At the hybrid DFT (HSE06) level, Mg2AgSb [Fm-3m, cubic] shows a computed bandgap of 0.0 eV. At the hybrid DFT (HSE06) level, Sc3CoIn2 [P4/mmm] (-2.4% biaxial strain in the (110) plane) shows a computed bandgap of 0.0 eV. At the HISS level, In3Al2N3P2 [R3m, rhombohedral] (keeping the Ga3Al2N3P2 lattice) shows a computed bandgap of 0.0 eV. In the lab, unstrained Ga2Se3 (β, Cc) shows a band gap of 1.98 eV (300 K, electrical). According to DD-r2SCANH, β-Ga2Se3 [Cc, monoclinic] (+0.8% (001) biaxial strain) has a computed bandgap of 2.4 eV.